First-principles data

## TiV2Mn (Immm), (100) surface, 8.8 Å film
DFT-r2SCAN results
remark: doubtful
net magnetization: 0.6 μB/atom

## Pt5SSe9 (P3m1), neutral selenium vacancy (site 7 of 9), 45-atom simulation cell
optB88-vdW results
average DOS within approximately ±0.4 eV of the Fermi level: 0.264 states/eV per atom

## Sn3Si4Ge7 (R3)
r2SCANh results
computed widest gap in the density of states around EF: 1.173 eV
computed E_LUMO − E_HOMO: 1.173 eV

## HfAuCuIn, (110) film, about 9 Å thick, with Ni for the outermost Cu
DFT-r2SCAN results
average DOS within approximately ±0.2 eV of the Fermi level: 0.581 states/eV per atom

## MgTi2Pt2CuZn2 (P-4m2), neutral antisite copper on the titanium sublattice, 32-atom simulation cell
DFT-r2SCAN results
average DOS within approximately ±0.4 eV of the Fermi level: 0.535 states/eV per atom

## Sc6Fe3Zn3BC2 (C2/m)
PBEsol+DMFT results
largest long-lived d-shell local moment in the paramagnetic state: 0.299 μ_B
maximum equal-time d-shell moment: 1.792 μ_B
quasiparticle mass enhancement: 1.260

## InGa3TeSe3 (P3m1), bismuth substituting for tellurium, sublattice concentration 1/4
MACE-MPA-0+D3(BJ) (machine-learned potential) results
substitution energy: 1.1 eV

## InSiS3 (P-31m), aluminum substituting for silicon, sublattice concentration 1/6
TM results
remark: doubtful
computed widest gap in the density of states around EF: 0.407 eV